According to HSE06 on r2SCAN geometries, an O atom (bonded to 1 Ga and 2 Zn; 2.54 Å from the defect) at an O vacancy (charge 0; the missing O was bonded to 2 Ga and 1 Zn; nearest metals Ga at 1.4 Å, Ga at 1.6 Å, Zn at 2.2 Å, Ga at 3.3 Å and In at 3.3 Å) in InGaZnO₄ (amorphous, low density, 5.24 g/cm³) (remark: such values missed their lab check; a learned potential made the glass) has an electric quadrupole coupling constant C_Q of the O-17 nucleus of 4.73 MHz. According to r2SCAN, an O atom (bonded to 3 In and 2 Zn; to 2 In and 2 Zn without the defect; 3.94 Å from the defect) at interstitial H (charge +1; as a hydroxyl; nearest metals Zn at 2.3 Å, In at 2.5 Å, Zn at 2.7 Å, Zn at 2.7 Å and Zn at 2.8 Å) in indium zinc oxide (amorphous, 1 In per 3 Zn) (remark: such values missed their lab check; a learned potential made the glass; includes a lasting rearrangement of the glass) has an electric quadrupole coupling constant C_Q of the O-17 nucleus of -1.43 MHz and an asymmetry ηQ of the quadrupole coupling tensor of 0.89. At the r2SCAN level, an O atom (bonded to 1 In, 1 Ga and 1 Zn; 3.76 Å from the defect) at interstitial H (charge -1; as a hydroxyl; nearest metals Ga at 2.4 Å, Zn at 2.5 Å, In at 2.6 Å, Zn at 2.7 Å and Ga at 3.1 Å) in amorphous InGaZnO_x (In/Ga/Zn molar ratio 2/1/1) (remark: such values missed their lab check; a learned potential made the glass; metals trap two of the electrons, and in HSE06 such forms are almost never as stable as charge +1; includes a lasting rearrangement of the glass) shows an electric quadrupole coupling constant C_Q of the O-17 nucleus of 4.68 MHz and an asymmetry ηQ of the quadrupole coupling tensor of 0.49. At the LAK on r2SCAN geometries level, an O atom (bonded to 3 In and 1 Ga; 2.59 Å from the defect) at an O vacancy holding one H (charge -1; as H on metal; the missing O was bonded to 4 In; nearest metals In at 1.9 Å, In at 2.0 Å, In at 2.3 Å, In at 2.3 Å and Ga at 3.5 Å) in amorphous InGaZnO_x (In/Ga/Zn molar ratio 3/1/2) (remark: such values missed their lab check; a learned potential made the glass; metals trap two of the electrons, and in HSE06 such forms are almost never as stable as charge +1) shows an electric quadrupole coupling constant C_Q of the O-17 nucleus of -2.34 MHz. According to HSE06 on r2SCAN geometries, an O atom (bonded to 1 Ga and 2 Zn; 3.06 Å from the defect) at interstitial H (charge +1; as a hydroxyl; nearest metals Zn at 2.4 Å, Zn at 2.6 Å, Zn at 2.6 Å, Zn at 3.0 Å and Ga at 3.0 Å) in gallium zinc oxide (amorphous, 1 Ga per 5 Zn) (remark: such values missed their lab check; a learned potential made the glass) has an electric quadrupole coupling constant C_Q of the O-17 nucleus of -4.65 MHz. According to LAK on r2SCAN geometries, an O atom (bonded to 3 Ga; 3.70 Å from the defect) at an O vacancy holding two H (charge +2; as one H on metal and a hydroxyl; the missing O was bonded to 4 Ga; nearest metals Ga at 1.8 Å, Ga at 2.0 Å, Ga at 2.2 Å, Ga at 2.2 Å and Ga at 3.3 Å) in indium gallium oxide (amorphous, 1 In per 2 Ga) (remark: such values missed their lab check; a learned potential made the glass) has an electric quadrupole coupling constant C_Q of the O-17 nucleus of 4.05 MHz. According to LAK on r2SCAN geometries, an O atom (bonded to 1 In and 2 Ga; 2.55 Å from the defect) at interstitial H (charge -1; as a hydroxyl; nearest metals Ga at 2.4 Å, In at 2.6 Å, Ga at 2.6 Å, In at 3.0 Å and Zn at 3.1 Å) in amorphous InGaZnO_x (In/Ga/Zn molar ratio 2/3/1) (remark: such values missed their lab check; a learned potential made the glass; metals trap two of the electrons, and in HSE06 such forms are almost never as stable as charge +1) has an electric quadrupole coupling constant C_Q of the O-17 nucleus of 5.00 MHz. At the LAK on r2SCAN geometries level, an O atom (bonded to 1 In and 2 Ga; 2.60 Å from the defect) at an O vacancy holding one H (charge -1; as H on metal; the missing O was bonded to 3 In and 1 Ga; nearest metals Ga at 1.4 Å, In at 2.0 Å, In at 2.5 Å, In at 3.6 Å and Ga at 3.9 Å) in amorphous InGaZnO_x (In/Ga/Zn molar ratio 3/1/1) (remark: such values missed their lab check; a learned potential made the glass; metals trap two of the electrons, and in HSE06 such forms are almost never as stable as charge +1) shows an electric quadrupole coupling constant C_Q of the O-17 nucleus of 5.76 MHz. At the LAK on r2SCAN geometries level, an O atom (bonded to 2 Ga and 1 Zn; 2.62 Å from the defect) at an O vacancy (charge 0; the missing O was bonded to 3 Ga; nearest metals Ga at 1.6 Å, Ga at 1.7 Å, Ga at 2.4 Å, Ga at 2.8 Å and Zn at 3.1 Å) in gallium zinc oxide (amorphous, 2 Ga per 1 Zn) (remark: such values missed their lab check; a learned potential made the glass; includes a lasting rearrangement of the glass) shows an electric quadrupole coupling constant C_Q of the O-17 nucleus of 4.90 MHz. At the r2SCAN level, an O atom (bonded to 2 In, 1 Ga and 1 Zn; 3.65 Å from the defect) at interstitial H (charge -1; as a hydroxyl; nearest metals Ga at 2.5 Å, Zn at 2.8 Å, In at 2.9 Å, Ga at 3.0 Å and Zn at 3.3 Å) in amorphous InGaZnO_x (In/Ga/Zn molar ratio 1/1/2) (remark: such values missed their lab check; a learned potential made the glass; metals trap two of the electrons, and in HSE06 such forms are almost never as stable as charge +1; includes a lasting rearrangement of the glass) shows an electric quadrupole coupling constant C_Q of the O-17 nucleus of 1.55 MHz and an asymmetry ηQ of the quadrupole coupling tensor of 0.88. According to HSE06 on r2SCAN geometries, an O atom (bonded to 1 In, 1 Ga and 1 Zn at 1.84 to 2.22 Å) in amorphous In-Ga-Zn oxide (In:Ga:Zn = 4:2:3) (defect-free, quenched sample 1) (remark: such values missed their lab check; a learned potential made the glass) has an electric quadrupole coupling constant C_Q of the O-17 nucleus of 6.04 MHz. At the LAK on r2SCAN geometries level, an O atom (bonded to 3 Ga; 3.96 Å from the defect) at interstitial H (charge -1; as H on metal; nearest metals In at 1.8 Å, In at 2.6 Å, In at 3.2 Å, In at 3.4 Å and Ga at 3.4 Å) in amorphous InGaZnO_x (In/Ga/Zn molar ratio 1/2/1) (remark: such values missed their lab check; a learned potential made the glass; usually not the lowest form at this charge; the sign means little, as η is near 1) shows an electric quadrupole coupling constant C_Q of the O-17 nucleus of -4.60 MHz. According to LAK on r2SCAN geometries, an O atom (bonded to 2 Ga and 1 Zn; 3.09 Å from the defect) at interstitial H (charge -1; as a hydroxyl; nearest metals Zn at 2.6 Å, Ga at 2.6 Å, Ga at 2.7 Å, In at 3.3 Å and In at 3.3 Å) in amorphous InGaZnO_x (In/Ga/Zn molar ratio 1/3/2) (remark: such values missed their lab check; a learned potential made the glass; metals trap two of the electrons, and in HSE06 such forms are almost never as stable as charge +1) has an electric quadrupole coupling constant C_Q of the O-17 nucleus of 4.65 MHz. According to HSE06 on r2SCAN geometries, an O atom (bonded to 3 Ga at 1.88 to 1.90 Å) in glassy Ga₂O₃ (defect-free, quenched sample 3) (remark: such values missed their lab check; a learned potential made the glass) has an electric quadrupole coupling constant C_Q of the O-17 nucleus of 6.53 MHz. According to r2SCAN, an O atom (bonded to 2 In and 1 Ga; 3.95 Å from the defect) at interstitial H (charge +1; as a hydroxyl; nearest metals In at 2.4 Å, In at 2.6 Å, Ga at 2.7 Å, In at 3.1 Å and In at 3.3 Å) in amorphous InGaZnO_x (In/Ga/Zn molar ratio 2/2/1) (remark: such values missed their lab check; a learned potential made the glass; includes a lasting rearrangement of the glass) has an electric quadrupole coupling constant C_Q of the O-17 nucleus of 5.27 MHz and an asymmetry ηQ of the quadrupole coupling tensor of 0.30. According to LAK on r2SCAN geometries, an O atom (bonded to 2 In and 2 Zn; 2.86 Å from the defect) at an O vacancy holding two H (charge +2; as one H on metal and a hydroxyl; the missing O was bonded to 2 In and 2 Zn; nearest metals Zn at 2.0 Å, In at 2.1 Å, In at 2.6 Å, Zn at 3.0 Å and Zn at 3.0 Å) in indium zinc oxide (amorphous, 1 In per 2 Zn) (remark: such values missed their lab check; a learned potential made the glass) has an electric quadrupole coupling constant C_Q of the O-17 nucleus of 1.95 MHz. At the LAK on r2SCAN geometries level, an O atom (bonded to 1 In and 3 Zn; 3.72 Å from the defect) at an O vacancy (charge +2; the missing O was bonded to 2 In, 1 Ga and 1 Zn; nearest metals In at 2.3 Å, In at 2.3 Å, Zn at 2.5 Å, Ga at 2.9 Å and In at 3.3 Å) in amorphous InGaZnO_x (In/Ga/Zn molar ratio 5/1/3) (remark: such values missed their lab check; a learned potential made the glass; the structure isn't a minimum in HSE06; includes a lasting rearrangement of the glass) shows an electric quadrupole coupling constant C_Q of the O-17 nucleus of 2.74 MHz. According to HSE06 on r2SCAN geometries, an O atom (bonded to 1 In and 2 Zn; 3.52 Å from the defect) at an O vacancy holding one H (charge +1; as H on metal; the missing O was bonded to 1 In, 1 Ga and 1 Zn; nearest metals Ga at 1.6 Å, Zn at 2.0 Å, In at 2.4 Å, Zn at 3.5 Å and Zn at 3.7 Å) in amorphous InGaZnO_x (In/Ga/Zn molar ratio 2/1/2) (remark: such values missed their lab check; a learned potential made the glass) has an electric quadrupole coupling constant C_Q of the O-17 nucleus of 3.89 MHz. At the LAK on r2SCAN geometries level, an O atom (bonded to 3 In and 1 Zn; to 4 In and 1 Zn without the defect; 3.54 Å from the defect) at an O vacancy (charge 0; the missing O was bonded to 4 In; nearest metals In at 1.5 Å, In at 2.1 Å, In at 2.2 Å, In at 2.6 Å and Zn at 3.7 Å) in amorphous InGaZnO_x (In/Ga/Zn molar ratio 5/1/6) (remark: such values missed their lab check; a learned potential made the glass) shows an electric quadrupole coupling constant C_Q of the O-17 nucleus of 1.58 MHz. According to HSE06 on r2SCAN geometries, an O atom (bonded to 3 In; 1.71 Å from the defect) at interstitial H (charge +1; as a hydroxyl; nearest metals In at 2.4 Å, In at 2.4 Å, In at 2.8 Å, In at 2.9 Å and In at 3.3 Å) in glassy In₂O₃ (remark: such values missed their lab check; a learned potential made the glass) has an electric quadrupole coupling constant C_Q of the O-17 nucleus of 4.22 MHz.